First-principles data

DD-PBE0 on HSE06 geometries predicts that a substitutional vanadium impurity at the Ti site in anatase TiO<sub>2</sub> (charge 0, spin 1/2, about Cs symmetry, nucleus: Ti with 6 O at 1.90 to 1.99 Å, 3.01 Å from the atom with the most spin, mean of 2 alike) (remark: hardly checked against measurements for such a metal) has a ⁴⁷Ti Fermi contact term a<sub>iso</sub> of -4.78 MHz and a ⁴⁷Ti anisotropic hyperfine coupling b (A∥ = a + 2b) of -0.34 MHz.